Calculated properties

* rhombohedral AgTaO3 (R-3c), +1.5% uniaxial strain along [0001], other dimensions held: LDA effective mass of electrons 0.43 m_0